At the PBEsol on HSE06 geometries level, O on C's site next to a vacancy of C in 4H-SiC (space group P63mc) (4H polytype, charge -1, spin 1/2, on the hexagonal site of C and the quasi-cubic site of C, about Cs symmetry, nucleus: Si with 2 C at 2.19 to 2.20 Å and 3 Si at 2.30 to 2.42 Å, with the most spin) (remark: the isotropic part lacks core polarization) shows an isotropic part of the ²⁹Si hyperfine tensor of -609 MHz and an anisotropic ²⁹Si hyperfine constant b (A∥ = a + 2b) of -3.68 MHz.
At the r2SCAN on HSE06 geometries level, the iron interstitial (Fe_i) in alpha-quartz SiO2 (space group P3_221) (charge +2, spin 2, about C1 symmetry, nucleus: Si with 4 O at 1.60 to 1.68 Å, 3.6 Å from the atom with the most spin) (remark: the isotropic part lacks core polarization) shows an isotropic part of the ²⁹Si hyperfine tensor of -1.36 MHz and an anisotropic ²⁹Si hyperfine constant b (A∥ = a + 2b) of -0.37 MHz.